Computed values

At the DFT (r2SCAN) level, P solute at the fcc Rh Σ3 (111)[1-10] STGB (coherent twin) (occupying Rh lattice sites, 3.2 solutes per nm²) shows a minimum P–Rh separation of 2.51 Å, a QTAIM (Bader) atomic charge of the P solute of -0.10 e and a dilation normal to the GB plane relative to the clean GB of -0.03 Å.